Simulation summary

## (100)-oriented Si₀.₅Ge₀.₅ in the 2×1 dimer reconstruction with one chemisorbed H at every dimer atom, surface Si atom (bonded to Si and 2 Ge, and to O of the adsorbate; level with the adsorbate-free surface's top heavy atom) beside reacted MeCHO (turned into C2H5O (with H from the slab, on Si)), coverage 0.82 per nm²
r²SCAN+rVV10 results
remark: one random arrangement of the alloy; other products may be lower
bond length Si-Si: 2.37 Å
shortest bond length Si-Ge: 2.41 Å
longest bond length Si-Ge: 2.44 Å
bond length Si-O (to the adsorbate): 1.65 Å